First-principles data

RPBE predicts that the (010) facet of Ni₁₂Au₂HgSn₅ (space group Fmm2, No. 42) (remark: relaxed again to a volume 8% larger than its try's) has a RPBE adsorption energy of O of 2.65 eV, a RPBE-calculated adsorption energy E_ads for OOH of 4.48 eV and a ΔE_O* − ΔE_OOH* from RPBE of -1.83 eV.

RPBE predicts that the (0001) facet of Th₃Ni₁₃B₂ (space group P6/mmm, No. 191) has a RPBE adsorption energy of O of -0.97 eV, a RPBE-calculated adsorption energy E_ads for OH of -0.85 eV and a ΔE_O* − ΔE_OH* from RPBE of -0.12 eV.